[B3LYP-D4/C-PCM] second transition state in the aqueous cleavage of the Si-O bond of Si(OH)2-O in the ring Si(OH)2O(Si(OH)2O)2 (a cluster model of strained SiO2) by acid hydrolysis with H3O⁺, 3 further explicit waters, etchant at 1 mol/L, associative path; at this point: H transfer: Si–O_LG distance (LG: leaving group) = 1.880 Å, unsigned wavenumber of the imaginary mode = 324 1/cm
[B3LYP-D4/C-PCM] the first transition state in the aqueous cleavage of the Si-O bond of Si(OH)3-OCH3 (a cluster model of deposited SiO2) by HF with H3O⁺, 3 further explicit waters, etchant at 1 mol/L, its parts already together, associative path; at this point: Si-F forms and 3 H transfers: Si–O_LG distance (LG: leaving group) = 1.693 Å, unsigned wavenumber of the imaginary mode = 194 1/cm, length of the partially formed Si-F bond = 2.260 Å, angle θ between the incipient bond and the bond to the leaving group (LG) = 178 deg
[ωB97X-D3(BJ)] transition structure for formation of SiCl(OCH3)3 and SiH2ClOCH3 via gas-phase ligand exchange of Si(OCH3)4 with SiH2Cl2, singlet path: breaking Si–O bond length = 1.96 Å, Mayer bond index of the breaking Si···O bond = 0.51, breaking Si–Cl bond length = 2.72 Å, Mayer bond index of the breaking Si···Cl bond = 0.29, r_Si–Cl (forming bond) = 2.27 Å, MBO(Si···Cl) for the bond being formed = 0.81
[B3LYP-D4/C-PCM] intermediate in the aqueous cleavage of the Si-O bond of C6H18O3Si3 (SMILES C[Si]1(C)O[Si](C)(C)[O:2][Si:1](C)(C)O1, between its mapped atoms) by OH⁻, 3 further explicit waters, etchant at 1 mol/L, associative path; at this point: adduct: Si–O_LG distance (LG: leaving group) = 1.880 Å
[B3LYP-D4/C-PCM] intermediate in the aqueous cleavage of the Si-O bond of Si(OH)3-OH by HF with H3O⁺, 3 further explicit waters, etchant at 1 mol/L, its parts already together, associative path; at this point: adduct: Si–O_LG distance (LG: leaving group) = 1.864 Å, new-bond length d(Si–F) = 1.701 Å, bond angle between the newly attached and departing groups = 180 deg
[B3LYP-D4/C-PCM] third transition state in the aqueous cleavage of the Si-O bond of SiF-O at a corner of the cage Si4O6, whose other corners bear H (a cluster model of SiO2) by water, 3 further explicit waters, in pure water, associative path; at this point: Si-O breaks and H transfer: Si–O_LG distance (LG: leaving group) = 2.016 Å, unsigned wavenumber of the imaginary mode = 568 1/cm
[B3LYP-D4/C-PCM] second transition state in the aqueous cleavage of the Si-O bond of Si(OH)3-OZr(OH)3 (a cluster model of a silicate of Zr) by OH⁻, 3 further explicit waters, etchant at 1 mol/L, associative path; at this point: H transfer: Si–O_LG distance (LG: leaving group) = 1.721 Å, unsigned wavenumber of the imaginary mode = 376 1/cm
[ωB97X-D3(BJ)] gas-phase reaction Si(CH3)3(OCH3) + SiH(NH2)3 → SiH(CH3)3 + Si(NH2)3(OCH3), second reactant: a molecular model of a hydride on nitride; surface modeled: silicon nitride: Si–O interatomic distance for the bond that reacts in the first reactant = 1.66 Å, MBO(Si–O) for the reacting bond in the first reactant = 1.12, first reactant's Hirshfeld charge on silicon = 0.43 e, reacting Si-H bond distance in reactant 2 = 1.49 Å, Mayer bond order of the reacting Si-H bond in the second reactant = 0.95, Hirshfeld charge of the silicon atom in the second reactant = 0.42 e
[B3LYP-D4/C-PCM] first TS of the aqueous Si(OH)F2-OSiH3 + H2SO4 reaction (Si-O bond breaking, cluster model of SiO2), 3 further explicit waters, etchant at 1 mol/L, its parts already together, associative path; at this point: Si-O forms: Si–O_LG distance (LG: leaving group) = 1.609 Å, unsigned wavenumber of the imaginary mode = 129 1/cm, length of the partially formed Si-O bond = 2.247 Å, angle θ between the incipient bond and the bond to the leaving group (LG) = 82 deg
[B3LYP-D4/C-PCM] second transition state in the aqueous cleavage of the Si-O bond of Si(CH3)(OH)2-OSiH3 (a cluster model of a low-k organosilicate) by HF with H3PO4, 3 further explicit waters, etchant at 1 mol/L, its parts already together, associative path; at this point: H transfer: Si–O_LG distance (LG: leaving group) = 1.872 Å, unsigned wavenumber of the imaginary mode = 576 1/cm
[B3LYP-D4/C-PCM] first TS of the aqueous SiF3-OSiH3 + H3PO4 reaction (Si-O bond breaking, cluster model of SiO2), 3 further explicit waters, etchant at 1 mol/L, associative path; at this point: Si-O forms: Si–O_LG distance (LG: leaving group) = 1.601 Å, unsigned wavenumber of the imaginary mode = 149 1/cm, length of the partially formed Si-O bond = 2.266 Å, angle θ between the incipient bond and the bond to the leaving group (LG) = 82 deg
[B3LYP-D4/C-PCM] first intermediate in the aqueous cleavage of the Si-O bond of Si-OH at a corner of the cage Si4O6, whose other corners bear H (a cluster model of SiO2) by HF2⁻, 3 further explicit waters, etchant at 1 mol/L, associative path; at this point: adduct: Si–O_LG distance (LG: leaving group) = 1.673 Å, new-bond length d(Si–F) = 1.692 Å, bond angle between the newly attached and departing groups = 87 deg